With PBEsol ΔSCF on r2SCAN geometries, we obtain for Y on Hf's site next to interstitial H in HfZrO4 in Pc (polar orthorhombic phase, Hf and Zr in alternate (001) planes, charge -2, atom: Hf with 7 O at 2.08 to 2.37 Å and 1 H at 2.09 Å, 2.1 Å from the defect) (remark: such values missed their lab check, which had only other elements; the frozen core may make Hf's shifts 10 to 20% too large) a Hf 4f core-level shift relative to the perfect crystal of -0.32 eV.
With PBEsol ΔSCF on r2SCAN geometries, we obtain for a defect pair of a Ti substitutional on Hf and a S substitutional on O in m-hafnium dioxide (charge 0, on the O site with 4 Hf at 2.14 to 2.25 Å, atom: Hf with 6 O at 2.02 to 2.26 Å and 1 S at 2.48 Å, 2.5 Å from the defect) (remark: such values missed their lab check, which had only other elements; the frozen core may make Hf's shifts 10 to 20% too large) a Hf 4f core-level shift relative to the perfect crystal of -0.36 eV.
With r2SCAN ΔSCF on HSE06 geometries, we obtain for a Hf atom (bonded to 6 O at 1.94 to 2.23 Å; 4.2 Å from the defect's centre; 1.1 Å into the amorphous HfO2 from the interface) at interstitial O (charge -2; 1.4 Å into the amorphous SiO2 from the interface) in a stack of amorphous SiO<sub>2</sub> with an amorphous HfO<sub>2</sub> overlayer (remark: atoms' shifts narrowly missed their lab check; one small model of the interface; includes a wider rearrangement of the stack; a lower structure may be missing; the frozen core made Hf's shifts 21% too large in test molecules) a Hf 4f BE shift vs. the same atom without the defect of -0.77 eV.
With PBEsol ΔSCF on HSE06+D3(BJ) geometries, we obtain for a Hf atom (bonded to 5 O at 1.92 to 2.17 Å; 2.3 Å from the defect's centre; 6.7 Å into the amorphous HfO2 from the interface) at an O vacancy (charge 0; 5.2 Å into the amorphous HfO2 from the interface) in a stack of amorphous HfO<sub>2</sub> on single-layer WS<sub>2</sub> (remark: atoms' shifts narrowly missed their lab check; one small model of the interface; the frozen core made Hf's shifts 21% too large in test molecules) a Hf 4f binding energy shift relative to the average inside the defect-free amorphous HfO<sub>2</sub> of -0.43 eV, a ΔE<sub>init</sub>(Hf 4f) relative to the mean binding energy inside defect-free a-HfO<sub>2</sub> of -0.17 eV and a core-hole relaxation contribution to the Hf 4f chemical shift vs. the defect-free a-HfO<sub>2</sub> interior average of -0.26 eV.